beta-FeB (space group Pnma), (001) surface, 4.0 Å film
functional: DFT (PBE)
remark: doubtful: it includes the strain energy of another functional's geometry
specific surface energy: 2.68 J m⁻²

AgLi3Cl3Br(100) surface (space group I4mm), 12.9 Å film
functional: HSE06@PBE
calculated bandgap: 4.07 eV

PtSeTe(11-20) surface (space group P3m1), 5.9 Å film
functional: DFT (PBE)
workfunction: 5.18 eV

Pd-Au-Sn compound PdAuSn8 (space group C222), (010) slab, 17.4 Å film
functional: DFT (PBE)
remark: doubtful: it includes the strain energy of another functional's geometry
specific surface energy: 0.48 J m⁻²

Mg3SSe2 (space group Imm2), Cu-on-Mg substitution (CuMg) (next to 1 S and 3 Se), 1 in 15
functional: DFT (PBEsol)
remark: doubtful
total spin moment per cell: 0.999 μ_B

tetragonal LaC2(100) surface, 3.9 Å film
functional: r2SCAN+D3(BJ)
remark: doubtful: it includes the strain energy of another functional's geometry
specific surface energy: 1.17 J m⁻²

Na2LiF3 (sodium lithium fluoride) (space group P-3m1), neutral missing F atom (VF) (next to 3 Li and 3 Na), 24-atom cell, from the pure elements
functional: DFT (PBE)
formation energy: 6.75 eV

WMoSi4, (010) film, about 8 Å thick ({001} on the underlying tetragonal axes), with Ge for the outermost Si
functional: DFT (PBEsol)
average nearest-neighbor distance ⟨dNN⟩: 2.598 angstrom
out-of-plane distance between the outermost atoms: 6.679 angstrom
dNN between a substituted site and the rest of the film: 2.663 angstrom

D019 Al3La
functional: r2SCAN+D3(BJ)
calculated bandgap: 0.00 eV

TiIrSi2 (space group Pmn21)
functional: DFT (PBE)
unit-cell edge length a: 3.945 angstrom
b: 5.725 angstrom
c-axis length: 5.054 angstrom
D_calc: 8.619 g/cm³
average nearest-neighbor distance ⟨dNN⟩: 2.519 angstrom
shortest interatomic distance d_min: 2.472 angstrom

CdGe3S4 (space group R3m)
functional: DFT (PBEsol)
formation energy from the elements: -0.36 eV atom⁻¹

MgCd2S3 (magnesium cadmium sulfide) (space group Pmn2_1), (100) slab, 6.1 Å film
functional: DFT (PBEsol)
specific surface energy: 0.53 J m⁻²